1. isolated P_ad on θ-TaN(0001) (clean, Ta termination): RPBE (remark: not checked against measurements) E_ads (vs. isolated atom, negative = bound) -5.621 eV
2. a single Mo adatom on one layer of pseudomorphic Ag on Ru(0001): PBEsol (remark: the same calculation in r2SCAN+rVV10 missed its lab check on metal adatoms; the added element's arrangement is assumed) E_ads (vs. isolated atom, negative = bound) -2.305 eV